Computed values

SG4 gives Pb5Bi2OSe (space group P4/mmm) an elastic stiffness coefficient c33 of 109.1 GPa, an elastic stiffness coefficient c44 of 7.00 GPa, a Poisson's ratio (Voigt–Reuss–Hill average) of 0.357, a v_L (polycrystal) of 2.737 km/s, an isotropic aggregate V_S of 1.291 km/s and a Debye temperature Θ_D from the average sound velocity of 140.9 K.